amorphous SiO₂ surface with an OH density of 4.1 nm⁻², butyl(dimethylamino)dimethylsilane adsorbed, 1.45 nm² cell, gas at 10 Pa | transition-state theory on rev-vdW-DF2//r2SCAN+rVV10 (remark: not checked against measurements; one patch of a glass that a learned potential made; the slab has a lower form) | log10 of the equilibrium fractional coverage by the intact molecule, ignoring reactions (250 °C) -4.8
Cl atom loss from gaseous SnCl₂(CO) to form SnCl(CO) | CCSD(T)//ωB97X-D3(BJ) (remark: not checked against measurements) | bond dissociation energy at 0 K 3.92 eV
reaction Ti(cyclo[CCHCHCHCH])(Cp)* → Ti(Cp)* + cyclo[CCHCHCHCH]* on Si-terminated C54-TiSi2(111) | rev-vdW-DF2 (remark: this method puts whole depositions too far uphill; the surface itself rearranges) | reaction energy (each species adsorbed separately) -0.10 eV
bilayer of GaSe-type In2SSe (Se-In-In-S from the bottom) on InSe in AbbA BaaB stacking, sites lettered from the bottom, anions in capitals, strained to a common lattice | r2SCAN+rVV10 (remark: not checked against measurements) | valence band maximum relative to the vacuum above (at 0.19 of the way from Γ to K) -6.195 eV | share of the valence band maximum on layer 1 from the bottom 49 % | share of the valence band maximum on layer 2 from the bottom 51 % | conduction band minimum relative to the vacuum above (at Γ) -4.604 eV | share of the conduction band minimum on layer 1 from the bottom 34 % | share of the conduction band minimum on layer 2 from the bottom 66 %
reaction [Zn(H₂O)₆]²⁺ + C₇H₅N₂⁻ ⇌ [Zn(C₇H₆N₂)(OH)(H₂O)₂]⁺ + 3 H₂O in aqueous solution, ligand, in any protonation state: benzimidazole | ωB97M-V/SMD//B3LYP-D4 with 12 explicit outer waters (remark: this method missed its lab check; the method's mean absolute error on like measurements is 1.8 log units) | log10 of the binding constant at 25 °C 9.6 | standard Gibbs energy of reaction at 25 °C -54.5 kJ/mol
a 5-atom Co cluster on bare θ-TaN(0001), ending in Ta, lowest form found, unreacted with the surface | RPBE (remark: the same calculation in r2SCAN+rVV10 missed its lab check) | binding energy per atom against isolated adatoms (positive if bound) -0.04 eV | energy to detach one atom as an isolated adatom 0.05 eV | energy per atom relative to the bulk metal -0.04 eV | binding energy per atom against free atoms (positive if bound) 4.39 eV | energy to split into adsorbed clusters of 3 and 2 atoms 0.02 eV
decomposition of surface-bound CH to atomic C and H on the silicon-terminated (111) facet of NiSi₂ | RPBE//rev-vdW-DF2 (remark: not checked against measurements) | reaction energy (each species adsorbed separately) 0.96 eV
Si-O bond breaking by aqueous F⁻ etchant in the Si(OH)₃-OTi(OH)₃ cluster model of Ti silicate, 3 further explicit waters, etchant at 1 mol/L, associative path | r2SCAN-D4/SMD//B3LYP-D4 (remark: this method missed its lab check; includes the metal's uptake of water; the metal may hold too few waters; forms with a further bridge, which can be much lower, were left out) | Gibbs energy of the reactant complex relative to the separated reactants (25 °C) -17.2 kJ/mol | Gibbs energy of the first transition state relative to the separated reactants (Si-F forms, 25 °C) 24.5 kJ/mol | Gibbs energy of the intermediate relative to the separated reactants (adduct, 25 °C) 2.7 kJ/mol | Gibbs energy of the second transition state relative to the separated reactants (Si-O breaks, 25 °C) 34.0 kJ/mol | Gibbs energy of the product complex relative to the separated reactants (25 °C) -1.5 kJ/mol